{"formula": "hexagonal Se4TaW", "sg": "P-6m2", "xc": "rev-vdW-DF2", "density of states within about 0.2 eV of the Fermi level [states/eV per atom]": 0.419}
{"formula": "rhombohedral AuPd", "sg": "R-3m", "case": "(0001) biaxial strain, ε = +2.25%", "xc": "GGA-PBEsol", "density of states within about 0.2 eV of the Fermi level [states/eV per atom]": 0.673, "mean Fermi velocity [10⁵ m/s]": 4.805, "energy relative to the unstrained cell [meV/atom]": 12.27, "mean in-plane stress, positive in tension [GPa]": 5.273}
{"formula": "IrRhCo2", "sg": "Cm", "case": "-1% uniaxial strain along [010]", "xc": "optB86b-vdW", "density of states within about 0.2 eV of the Fermi level [states/eV per atom]": 1.452, "mean Fermi velocity [10⁵ m/s]": 3.109, "spin polarisation near the Fermi level [%]": -2.47, "largest spin moment on one atom [μB]": 1.033}
{"formula": "monoclinic Ni3PdSi4", "sg": "Pm", "xc": "GGA-PBEsol", "density of states within about 0.2 eV of the Fermi level [states/eV per atom]": 0.260, "shear modulus (Hill average) [GPa]": 82.76, "Young's modulus (Hill average) [GPa]": 215.5}
{"formula": "cubic NbZn3", "sg": "Pm-3m", "case": "using the MnZn3 cell parameters", "xc": "GGA-PBE", "density of states within about 0.2 eV of the Fermi level [states/eV per atom]": 0.320, "mean Fermi velocity [10⁵ m/s]": 5.806, "shear modulus (Hill average) [GPa]": 96.54, "Young's modulus (Hill average) [GPa]": 247.6, "elastic constant C11 [GPa]": 280.4, "elastic constant C12 [GPa]": 144.6}
{"formula": "monoclinic Co2Fe5Ni3", "sg": "P2/m", "case": "+2% axial strain along [010] at fixed cross-section", "xc": "GGA-PBEsol", "density of states within about 0.2 eV of the Fermi level [states/eV per atom]": 0.956, "spin polarisation near the Fermi level [%]": -51.00, "largest spin moment on one atom [μB]": 2.569, "uniaxial stress, positive in tension [GPa]": 6.281}
{"formula": "Ru2IrNi", "sg": "P3m1", "xc": "GGA-PBE", "density of states within about 0.2 eV of the Fermi level [states/eV per atom]": 1.060, "Drude plasma energy (mean over directions) [eV]": 6.550, "Drude plasma energy (in the basal plane) [eV]": 6.806, "Drude plasma energy (along c) [eV]": 6.005, "resistivity times mean free path, ρλ (mean over directions) [10⁻¹⁶ Ω m²]": 6.092, "resistivity times mean free path, ρλ (in the basal plane) [10⁻¹⁶ Ω m²]": 5.802}
{"formula": "trigonal AlCInO", "sg": "P3m1", "case": "(0001) biaxial strain, ε = -2.4%", "xc": "PBE+D3", "remark": "doubtful: the average over energy may be far from the value at the Fermi level itself, and can even change the other way", "density of states within about 0.2 eV of the Fermi level [states/eV per atom]": 0.141}